Formula & Symmetry & System & Method & Result \\
\hline
Li3Y2Zr5N9 & R3m & - & PBEsol & E_form -1.59 eV/atom \\
tetragonal Ta2Ca3O8 & I4_1/a & - & r2SCAN & E_form -3.31 eV/atom \\
orthorhombic Zn3SeS2 & Imm2 & - & r2SCAN & volume 20.6 Å³/atom \\
cubic SnPdLi2 & F-43m & - & r2SCAN & E_form -0.59 eV/atom \\
hexagonal Mo3WSe8 & P6_3/mmc & - & HSE06+D3 & calculated minimum direct energy gap 1.51 eV; density ρ 8.09 g/cm³; energy above the lowest-energy combination of other phases -1 meV/atom \\
CrFeNi2B4 & Pmm2 & - & r2SCAN & shear modulus μ 160 GPa; modulus of elasticity in tension 401 GPa \\
triclinic NbZrO3N & P-1 & - & a fit to the RPA's screening (on r2SCAN's bands) & reciprocal screening length 1.45 Å⁻¹ \\
orthorhombic GeSiO4 & Cmmm & temperature: 300 & r2SCAN & r2SCAN BTE lattice thermal conductivity along c at 300 K 69.05 W/m-K \\
TlSe-type GaInTe2 & I4/mcm & - & r2SCAN+rVV10 & K_0 25 GPa \\
(101)-oriented tetragonal CuLi2Sb surface & P4/nmm & - & r2SCAN & E_vac − E_VBM 2.48 eV \\
monoclinic CaGe3Se4 & Cm & - & B3LYP & calculated band gap 1.99 eV \\
orthorhombic AlMgLiO3 & Imm2 & - & r2SCAN & K_0 166 GPa \\
rhombohedral Cu2YCa2Si2Se & R-3m & spin-orbit: if heavy & phonons alone in r2SCAN, at 300 K & r2SCAN electron-phonon resistivity at 300 K, SOC-corrected where applicable 21.75 μΩ·cm; r2SCAN electron mean free path at 300 K, including any spin-orbit correction 18.1 nm \\
tetragonal ZrRb2As2 & P-4m2 & - & HSE06 & calculated band gap 1.17 eV \\
SnGeBr8 & F-43m & - & r2SCAN+rVV10 & magnetic moment per atom 0.00 μ_B/atom \\
cubic Ga6Ba4O12Te & I-43m & - & r2SCAN & volume 20.7 Å³/atom \\
monoclinic PbSe3 & P2_1/m & - & HSE06 & calculated minimum direct energy gap 0.54 eV \\
cubic Ga2Ni & Fm-3m & spin-orbit: if heavy & isotropic Eliashberg theory in r2SCAN & superconducting critical temperature T_c (isotropic Migdal–Eliashberg, r2SCAN, with any spin–orbit coupling correction) 0.4 K \\
orthorhombic Al2BeTb2B7 & Amm2 & - & r2SCAN & electrical resistivity at 300 K 12.2 μΩ·cm \\
cubic Hf7Be2O16 & Fm-3m & - & r2SCAN & density ρ 8.92 g/cm³; energy above the lowest-energy combination of other phases 491 meV/atom; atomization energy per atom 7.08 eV/atom \\
In3O & P-3m1 & - & PBEsol & logarithmic average phonon frequency ω_log 5.6 meV; λ_L (clean limit) 44 nm; ξ_clean 107 nm; spread of SC gap Δ(k) over the FS 41 %; λ_ep⟨(ħω)²⟩ 110 meV² \\
rhombohedral MgSb2Te2Se2 & R-3m & - & vdW-DF-cx & magnetic moment per atom 0.00 μ_B/atom \\
orthorhombic B2OS2 & Cmc2_1 & - & HSE06 & calculated band gap 4.44 eV \\
monoclinic Ni3MnTi2Sb3 & C2 & - & r2SCAN & volume 17.2 Å³/atom \\
monoclinic IrPt2TeSe5 & Pm & - & r2SCAN & energy above the lowest-energy combination of other phases 37 meV/atom \\
tetragonal Mg5Te4S & I-4m2 & temperature: 300 & Boltzmann equation in the hybrid HSE06 & average lattice thermal conductivity at 300 K from the Boltzmann transport equation (HSE06) 8.13 W/m-K; κ_L along the lowest-κ direction at 300 K (HSE06, BTE) 6.15 W/m-K; κ_L anisotropy (max/min) at 300 K from the HSE06 phonon BTE 1.48; HSE06-BTE average phonon linewidth normalized by frequency at 300 K 0.90 % \\
trigonal InAuAgSb & P3m1 & - & r2SCAN & E_form -0.10 eV/atom \\
trigonal In2Mg2SeS4 & P-3m1 & - & r2SCAN+rVV10 & magnetic moment per atom 0.00 μ_B/atom \\
orthorhombic Ga5Ta10GeC2 & Pmma & - & r2SCAN, intrinsic part, bands filled at 300 K & σ_SH (r2SCAN, spin ∥ spin current) 44 ħ/e S/cm; spin-Hall conductivity (SHC) at the r²SCAN level -1518 ħ/e S/cm \\
(001)-oriented orthorhombic AlNiYSi surface & Cmcm & non-spin-polarized & r2SCAN & work function Φ 4.01 eV \\
LaThAs2 & P4/mmm & - & r2SCAN+rVV10 & density ρ 7.74 g/cm³; energy above the lowest-energy combination of other phases 12 meV/atom; atomization energy per atom 5.89 eV/atom; electronic density of states at the Fermi level N(E_F) 0.39 per eV per atom \\
(001)-oriented monoclinic CoNi2KO6 surface & C2/m & non-spin-polarized & r2SCAN+U & E_vac − E_VBM 3.45 eV \\